Simulation summary

| compound | system | theory | remark | vertical level above valence band of amorphous In3GaZn2O8 (charge +1 to 0) [eV] | relaxation energy after the vertical transition (charge +1 to 0) [eV] | mass-weighted displacement ΔQ between the charge states (+1/0) [amu^½ Å] |
|---|---|---|---|---|---|---|
| O_i near the a-Al₂O₃/a-In₃GaZn₂O₈ interface | 2.9 Å from interface 2 inside amorphous Al₂O₃, coordinated by 2 Al + 1 In in the +2 charge state and by 2 Al + 1 Zn in the -2 state | HSE06 | one site in one model; the defect moves or rebonds away from this site; this method missed its lab check; includes rebonding | 2.84 | 1.93 | 6.6 |